DFT results

LDA gives SnNaSb [P6₃mc, #186] a calculated band gap of 0.0 eV.